Calculated properties

compound  symmetry  theory  remark  net magnetic moment μ [μB/atom]
CsLi2O3H3  P21/m  r2SCAN meta-GGA  -  0.00
ZrIn2Br6  Fm-3m  r2SCAN meta-GGA  -  0.00
ErGa4  Imma  r2SCAN meta-GGA  4f moments left out  0.00
zinc blende BePo  -  r2SCAN meta-GGA  -  0.00
Tl3SeI  R-3  r²SCAN+rVV10  -  0.00
VCoB2  Pnma  r2SCAN meta-GGA  -  0.00
TaC2O4  C2/m  r²SCAN+rVV10  -  0.00
CoThP  P-6m2  r2SCAN meta-GGA  -  0.00
Sc2Cr3Si4  Pnma  r2SCAN meta-GGA  -  0.00
TiNa2Cs2Te4  P42/mcm  r²SCAN+rVV10  -  0.00
AlLiK2Cl6  Fm-3m  r²SCAN+rVV10  -  0.00
BeCH4Cl2  Ama2  r²SCAN+D3  -  0.00